Computed values

crystal & symmetry & functional & mean distance from C to its 3 nearest neighbours [Å] \\
\hline
Hf2B3C & Imm2 & r2SCAN meta-GGA & 1.732 \\